DFT results

crystal, space group, system, method, result
NiW, "P4/mmm, #123", -, LDA+SOC, N(E) within ~0.2 eV of EF 0.920 states/eV per atom; Fermi-surface average of vF 4.010 10⁵ m/s
AsAl2BN4, Pm, +1.5% biaxial strain in the (001) plane, PET-OMat-S (machine-learned potential), volume per atom 9.9 Å^3/atom